Simulation summary

With vdW-DF3-opt1, we obtain for orthorhombic CaSn3PbS5 in Imm2 (remark: doubtful: it includes the strain energy of another functional's geometry) an enthalpy of mixing ΔH_mix from the Immm end members CaPb4S5 and CaSn4S5 of -0.058 meV atom⁻¹.